LDA predicts that polar o-Hf0.5Zr0.5O2 with 12.5% of the cations replaced by Tm and 3.12% of the O sites left vacant as compensation (0 GPa, Hf14Zr14Tm4O62 quasirandom supercell, single configuration) (remark: not checked against measurements) has an a-axis lattice parameter of 5.189 Å, a b-axis lattice constant of 5.030 Å and a lattice parameter c of 5.070 Å.